DFT results

Task: estimate the HSE06 on r2SCAN+rVV10 geometries result for non-polar orthorhombic (Pbcn) Hf0.5Zr0.5O2 with Ba on 3.12% of the cation sites and W on 3.12% of the cation sites (stress-free, one quasi-random Hf15Zr15BaWO64 cell) (remark: not checked against measurements).
Answer: total energy relative to the ferroelectric orthorhombic phase (Pca21) -7.6 meV per formula unit

Task: estimate the r2SCAN+rVV10 result for antipolar Pbca HfO₂ with a cation-site Sr fraction of 3.12% and O-site vacancy fractions of 1.56% compensating plus 3.12% uncompensated (stress-free, one quasi-random Hf31SrO61 cell) (remark: not checked against measurements).
Answer: total energy relative to the ferroelectric orthorhombic phase (Pca21) -16.4 meV per formula unit

Task: estimate the DFT-PBEsol result for antipolar orthorhombic (Pbca) HfO2 with Si on 3.12% of the cation sites and Ce on 3.12% of the cation sites (stress-free, one quasi-random Hf30SiCeO64 cell) (remark: not checked against measurements).
Answer: total energy relative to the ferroelectric orthorhombic phase (Pca21) -0.4 meV per formula unit

Q: What does r2SCAN+rVV10 give for monoclinic Hf₀.₅Zr₀.₅O₂, space group P21/c, with Zn on 6.25% and W on 6.25% of cation sites (stress-free, one quasi-random Hf14Zr14Zn2W2O64 cell) (remark: not checked against measurements)?
A: The total energy relative to the ferroelectric orthorhombic phase (Pca21) is -33.0 meV per formula unit.

Task: estimate the DFT-PBEsol result for orthorhombic antipolar ZrO₂ (space group No. 61, Pbca) containing lanthanum on 6.25% and molybdenum on 3.12% of its cation sites (stress-free, one quasi-random Zr29La2MoO64 cell) (remark: not checked against measurements).
Answer: total energy relative to the ferroelectric orthorhombic phase (Pca21) -10.5 meV per formula unit

Task: estimate the DFT-r2SCAN result for Hf₀.₇₅Zr₀.₂₅O₂ in the antipolar orthorhombic Pbca structure with a non-compensated O vacancy content of 6.25% (per O site) (stress-free, one quasi-random Hf24Zr8O60 cell) (remark: not checked against measurements).
Answer: total energy relative to the ferroelectric orthorhombic phase (Pca21) -16.0 meV per formula unit

Q: What does HSE06 on r2SCAN+rVV10 geometries give for monoclinic ZrO₂, space group P21/c, with Si on 3.12% and Ti on 3.12% of cation sites (stress-free, one quasi-random Zr30SiTiO64 cell) (remark: not checked against measurements; the polar phase is strongly distorted)?
A: The total energy relative to the ferroelectric orthorhombic phase (Pca21) is -58.5 meV per formula unit.

Task: estimate the HSE06 on r2SCAN+rVV10 geometries result for monoclinic Hf₀.₅Zr₀.₅O₂, space group P21/c, with Ga on 3.12% and P on 3.12% of cation sites (stress-free, one quasi-random Hf15Zr15GaPO64 cell) (remark: not checked against measurements).
Answer: total energy relative to the ferroelectric orthorhombic phase (Pca21) -72.8 meV per formula unit

Q: What does HSE06 on r2SCAN+rVV10 geometries give for Ca/W co-doped tetragonal ZrO₂ (P42/nmc) with 3.12% Ca and 3.12% W on the cation sites (stress-free, one quasi-random Zr30CaWO64 cell) (remark: the same calculation in r2SCAN+rVV10 missed its lab check)?
A: The total energy relative to the ferroelectric orthorhombic phase (Pca21) is 15.6 meV per formula unit.

Task: estimate the DFT-PBEsol result for monoclinic Hf₀.₅Zr₀.₅O₂, space group P21/c, with Ge on 6.25% and Ti on 6.25% of cation sites (stress-free, one quasi-random Hf14Zr14Ge2Ti2O64 cell) (remark: not checked against measurements).
Answer: total energy relative to the ferroelectric orthorhombic phase (Pca21) -47.3 meV per formula unit

Task: estimate the HSE06 on r2SCAN+rVV10 geometries result for monoclinic HfO₂, space group P21/c, with Ca on 3.12% and Nb on 6.25% of cation sites (stress-free, one quasi-random Hf29Nb2CaO64 cell) (remark: not checked against measurements).
Answer: total energy relative to the ferroelectric orthorhombic phase (Pca21) -65.2 meV per formula unit

Task: estimate the DFT (LDA) result for antipolar orthorhombic (Pbca) ZrO2 with Zn on 6.25% of the cation sites and W on 6.25% of the cation sites (stress-free, one quasi-random Zr28Zn2W2O64 cell) (remark: not checked against measurements).
Answer: total energy relative to the ferroelectric orthorhombic phase (Pca21) -6.3 meV per formula unit

Task: estimate the DFT-r2SCAN result for monoclinic Hf₀.₅Zr₀.₅O₂, space group P21/c, doped with potassium (6.25% of cation sites) and containing 4.69% compensating oxygen vacancies (stress-free, one quasi-random Hf15Zr15K2O61 cell) (remark: not checked against measurements; a more distorted form of the stress-free polar phase is lower).
Answer: total energy relative to the ferroelectric orthorhombic phase (Pca21) -41.3 meV per formula unit

Task: estimate the DFT-PBEsol result for Sc/V co-doped tetragonal HfO₂ (P42/nmc) with 3.12% Sc and 3.12% V on the cation sites (stress-free, one quasi-random Hf30ScVO64 cell) (remark: the same calculation in r2SCAN+rVV10 missed its lab check).
Answer: total energy relative to the ferroelectric orthorhombic phase (Pca21) 43.3 meV per formula unit

Q: What does DFT-PBEsol give for monoclinic Hf₀.₂₅Zr₀.₇₅O₂, space group P21/c, doped with aluminum (12.5% of cation sites) and containing 3.12% compensating oxygen vacancies (stress-free, one quasi-random Zr21Hf7Al4O62 cell) (remark: not checked against measurements; a more distorted form of the stress-free polar phase is lower)?
A: The total energy relative to the ferroelectric orthorhombic phase (Pca21) is -54.9 meV per formula unit.

Q: What does DFT-r2SCAN give for tetragonal (P42/nmc) HfO2 with Ca on 6.25% of the cation sites and Ta on 12.5% of the cation sites (stress-free, one quasi-random Hf26Ta4Ca2O64 cell) (remark: the same calculation in r2SCAN+rVV10 missed its lab check; the tetragonal cell is distorted, and is tetragonal only on average)?
A: The total energy relative to the ferroelectric orthorhombic phase (Pca21) is 39.0 meV per formula unit.

Q: What does HSE06 on r2SCAN+rVV10 geometries give for Mg/Mo co-doped tetragonal ZrO₂ (P42/nmc) with 3.12% Mg and 3.12% Mo on the cation sites (stress-free, one quasi-random Zr30MgMoO64 cell) (remark: the same calculation in r2SCAN+rVV10 missed its lab check)?
A: The total energy relative to the ferroelectric orthorhombic phase (Pca21) is 9.5 meV per formula unit.

Task: estimate the r2SCAN+rVV10 result for monoclinic HfO₂, space group P21/c, with Al on 12.5% and Mo on 6.25% of cation sites (stress-free, one quasi-random Hf26Al4Mo2O64 cell) (remark: not checked against measurements).
Answer: total energy relative to the ferroelectric orthorhombic phase (Pca21) -58.5 meV per formula unit

Q: What does r2SCAN+rVV10 give for monoclinic HfO₂, space group P21/c, with Al on 6.25% and W on 3.12% of cation sites (stress-free, one quasi-random Hf29Al2WO64 cell) (remark: not checked against measurements)?
A: The total energy relative to the ferroelectric orthorhombic phase (Pca21) is -40.8 meV per formula unit.

Task: estimate the DFT-r2SCAN result for monoclinic Hf₀.₅Zr₀.₅O₂, space group P21/c, with La on 6.25% and W on 3.12% of cation sites (stress-free, one quasi-random Zr15Hf14La2WO64 cell) (remark: not checked against measurements).
Answer: total energy relative to the ferroelectric orthorhombic phase (Pca21) -33.8 meV per formula unit

Q: What does HSE06 on r2SCAN+rVV10 geometries give for non-polar orthorhombic (Pbcn) Hf0.5Zr0.5O2 with Y on 3.12% of the cation sites and F on 1.56% of the anion sites (stress-free, one quasi-random Zr16Hf15YO63F cell) (remark: not checked against measurements)?
A: The total energy relative to the ferroelectric orthorhombic phase (Pca21) is 27.9 meV per formula unit.